{"formula": "4H-SiC", "sg": "P63mc", "case": "B on C's site next to B on C's site, 4H polytype, charge -1, spin 1/2, on the quasi-cubic site of C and the quasi-cubic site of C, about Cs symmetry, nucleus: Si with 3 C at 1.89 to 1.90 Å and 1 B at 1.92 Å, 1.92 Å from the atom with the most spin, mean of 2 alike", "xc": "DD-PBE0 on HSE06 geometries", "remark": "the isotropic part lacks core polarization", "Fermi-contact hyperfine coupling a for silicon-29 [MHz]": 12.1, "b(²⁹Si) (A∥ = a + 2b) [MHz]": 0.36}
{"formula": "β-silicon nitride", "case": "carbon interstitial, charge +1, spin 1/2, about C1 symmetry, nucleus: Si with 4 N at 1.71 to 1.89 Å, 2.74 Å from the atom with the most spin", "xc": "DD-PBE0 on HSE06 geometries", "remark": "the isotropic part lacks core polarization", "Fermi-contact hyperfine coupling a for silicon-29 [MHz]": -52.2, "b(²⁹Si) (A∥ = a + 2b) [MHz]": -2.74}
{"formula": "silicon-I", "case": "oxygen interstitial adjacent to a substitutional sulfur impurity, charge +1, spin 1/2, about C1 symmetry, nucleus: Si with 4 Si at 2.35 to 2.36 Å, 5.75 Å from the atom with the most spin", "xc": "PBEsol on HSE06 geometries", "remark": "the isotropic part lacks core polarization", "Fermi-contact hyperfine coupling a for silicon-29 [MHz]": -26.6, "b(²⁹Si) (A∥ = a + 2b) [MHz]": -1.49}
{"formula": "alpha-quartz silica", "case": "hydrogen interstitial adjacent to a phosphorus dopant on a silicon site, charge -1, spin 1/2, about C1 symmetry, nucleus: Si with 4 O at 1.59 to 1.63 Å, 2.97 Å from the atom with the most spin", "xc": "r2SCAN on HSE06 geometries", "remark": "this charge is never the stable one; the isotropic part lacks core polarization", "Fermi-contact hyperfine coupling a for silicon-29 [MHz]": -13.5, "b(²⁹Si) (A∥ = a + 2b) [MHz]": -1.62}